DFT results

DFT (PBEsol) run on rhombohedral silver bismuth disulfide (R-3m), P-3m1 starting geometry finished: energy difference ΔE with respect to the R-3m phase = 0.22 meV atom⁻¹
DFT (PBE) run on L12 Ni3Fe (Pm-3m) (remark: doubtful: it includes the strain energy of another functional's geometry) finished: energy difference ΔE with respect to the R-3m phase = -78.83 meV atom⁻¹
MEAM (force field) run on L12 CoNi3 (Pm-3m) finished: energy difference ΔE with respect to the R-3m phase = 2.71 meV atom⁻¹
GFN1-xTB (tight binding) run on zinc-blende SiGe (F-43m) finished: energy difference ΔE with respect to the R-3m phase = 4.42 meV atom⁻¹
r2SCAN+D3(BJ) run on cubic antimony (Pm-3m), relaxed from Pm-3m finished: energy difference ΔE with respect to the R-3m phase = 0.00 meV atom⁻¹
PET-OMAD-S (machine-learned potential) run on C (Fd-3m) (remark: doubtful: it includes the strain energy of another functional's geometry) finished: energy difference ΔE with respect to the R-3m phase = 8.92 meV atom⁻¹
LAK run on cubic gallium antimonide (Pa-3) (remark: doubtful: it includes the strain energy of another functional's geometry) finished: energy difference ΔE with respect to the R-3m phase = -536.8 meV atom⁻¹
r2SCAN+D3(BJ) run on hexagonal yttrium monochloride (P63mc) finished: energy difference ΔE with respect to the R-3m phase = 165.1 meV atom⁻¹
DFT (PBEsol) run on TiS (P-6m2) (remark: doubtful: it includes the strain energy of another functional's geometry) finished: energy difference ΔE with respect to the R-3m phase = -150.8 meV atom⁻¹
SevenNet-0 (machine-learned potential) run on hcp indium finished: energy difference ΔE with respect to the R-3m phase = 0.00 meV atom⁻¹
MACE-MPA-0+D3(BJ) (machine-learned potential) run on α-ScHO2 finished: energy difference ΔE with respect to the R-3m phase = -55.15 meV atom⁻¹
SevenNet-l3i5+D3(BJ) (machine-learned potential) run on tetragonal Mg3ZnO4 (P4/mmm) finished: energy difference ΔE with respect to the R-3m phase = -1.96 meV atom⁻¹